Computed values

- CuGaS2 (Cm, No. 8), under -1% of biaxial strain in the (10-10) plane: DFT (PBE) density of states within about 0.4 eV of the Fermi energy 0.165 states/eV per atom
- θ-NTa (P-6m2, No. 187): DFT (PBE) density of states within about 0.4 eV of the Fermi energy 0.055 states/eV per atom
- Ni8Ge5Si3 (Pm), Cu substituting for Ge (site 5 of 5), 1 in 10: r2SCAN meta-GGA density of states within about 0.4 eV of the Fermi energy 0.299 states/eV per atom
- Hf4N5Ti (R-3m, No. 166), C dopant on a N site (C_{N}) (site 3 of 3), 20% C: DFT (PBE) density of states within about 0.4 eV of the Fermi energy 0.309 states/eV per atom